First-principles data

compound & system & theory & remark & summed IR stretch intensity (before the step, E ⊥ surface) [km/mol] \\
\hline
amorphous SiO$_2$ with a surface OH density of 4.1 nm⁻² & those unreacted O-H bonds that were held in place (4 per cell) around the step O-H* + Si(nPr)Cl3 → O-Si(nPr)Cl2* + HCl, computational cell 1.5 nm² in area & finite-field PBEsol & not checked against measurements; one small patch, and a learned potential made the glass; each bond is taken as a local mode & 33 \\